First-principles data

With rev-vdW-DF2//r²SCAN+rVV10, we obtain for GaMe3 adsorbed on α-cristobalite SiO2(101) with 2.4 OSiMe3 and 2.4 OH per nm² (molecularly adsorbed at 0.61 per nm²) (remark: not checked against measurements; distant slab atoms move, so it may depend on the cell's size; one of several forms of this termination) an energy of adsorption, negative when adsorption is favorable of -0.46 eV.